Computed values

## OCHCC(O)O(ads) → CHCC(O)O(ads) + O(ads) on the Ir(100) surface
harmonic transition-state theory on optB88-vdW//rev-vdW-DF2 results
remark: the same calculation in rev-vdW-DF2 missed its lab check on barriers; the barrier may be too low, as DFT didn't follow the whole path
log10(k$_{1}$/s⁻¹), forward step, T = 200 °C: 2.5
log10(k$_{1}$/s⁻¹), forward step, T = 300 °C: 4.4
log10(k$_{1}$/s⁻¹), forward step, T = 400 °C: 5.7
log10 of the site-normalized backward rate constant in s⁻¹ at unit coverages, 300 °C: 5.8

## reaction Rh(MeCp)(chd)* → Rh(cyclo[CH2CHCHCHCHCH])(MeCp)* + H* on Rh(111) precovered with 1.3 (MeCp) per nm², 1.57 nm² cell, chd: 1,3-cyclohexadiene
harmonic transition-state theory on rev-vdW-DF2 results
remark: this method missed its lab check on clean surfaces' barriers; may be too fast, as any rise to the separated fragments isn't counted
log10(k$_{1}$/s⁻¹), forward step, T = 200 °C: 7.1
log10(k$_{1}$/s⁻¹), forward step, T = 300 °C: 8.1
log10(k$_{1}$/s⁻¹), forward step, T = 400 °C: 8.8

## reaction CH3* → CH2* + H* on Si-terminated CoSi2(111) precovered with 5.4 CH3 per nm², supercell area of 1.12 nm²
harmonic transition-state theory on optB88-vdW//rev-vdW-DF2 results
remark: the same calculation in rev-vdW-DF2 missed its lab check on clean surfaces' barriers; the surface itself rearranges; the layer rearranges into a lower form than its reference; counts from the reactant's rearranged layer
log10(k$_{1}$/s⁻¹), forward step, T = 200 °C: 2.5
log10(k$_{1}$/s⁻¹), forward step, T = 300 °C: 4.3
log10(k$_{1}$/s⁻¹), forward step, T = 400 °C: 5.6

## elementary step CH$_{3}$CH(CH$_{3}$)OH* → CH$_{3}$C(CH$_{3}$)OH* + H* on F-covered Mo(110) with 10.7 preadsorbed F atoms per nm², supercell area of 1.12 nm²
harmonic transition-state theory on RPBE//rev-vdW-DF2 results
remark: the layer has a lower arrangement that the search missed; the barrier may be too high, as the path starts above the reactants' lowest state; the barrier may be too low, as DFT didn't follow the whole path; may be too fast, as any rise to the separated fragments isn't counted
log10(k$_{1}$/s⁻¹), forward step, T = 200 °C: -3.1
log10(k$_{1}$/s⁻¹), forward step, T = 300 °C: -0.2
log10(k$_{1}$/s⁻¹), forward step, T = 400 °C: 1.8

## the reaction Ru(C6H6)(tmm)* → Ru(tmm)* + C6H6* on Ru(0001) precovered with 10.1 H per nm², 1.59 nm² cell, tmm: trimethylenemethane
harmonic transition-state theory on r²SCAN+rVV10//rev-vdW-DF2 results
remark: the same calculation in rev-vdW-DF2 missed its lab check on clean surfaces' barriers; the search may have missed a lower arrangement of the layer; DFT didn't follow the whole path; may be too fast, as any rise to the separated fragments isn't counted
log10(k$_{1}$/s⁻¹), forward step, T = 200 °C: 1.6
log10(k$_{1}$/s⁻¹), forward step, T = 300 °C: 3.5
log10(k$_{1}$/s⁻¹), forward step, T = 400 °C: 4.9